## missing oxygen atom in a low-density amorphous InGaZnO₄ network of 4.75 g/cm³, E_F at CBM, ½O₂ as reference state, 168-atom structure no. 4
DD-PBE0 results
remark: a learned potential made the glass; not checked against measurements
lowest defect formation energy over all sites, charge state +2: 3.97 eV